Simulation summary

Fe2Te3 [R-3] / PBEsol / formation energy: -0.10 eV/atom